Computed values

We ran RPBE on a single Co adatom on Ir(111) under 3% of biaxial compression (remark: not checked against measurements) and found that its adatom migration barrier for hopping in the most favourable direction is 0.162 eV. When a surface Rh atom (bonded to 9 Rh, and to C of the adsorbate; 0.1 Å above the adsorbate-free surface's top heavy atom) beside the adsorbed product of the step OMe* → O* + CH3* (earlier: OMe is adsorbed alone) on bare Rh(111) (coverage 1.01 per nm²) is calculated with RPBE ΔSCF on r2SCAN+rVV10 geometries (remark: the product may have lower forms), the BE(Rh 3d5/2) relative to the Fermi edge with single-line experimental calibration is 307.08 eV and the Rh 3d5/2 chemical shift referenced to the substrate's own Rh 3d5/2 line is -0.14 eV.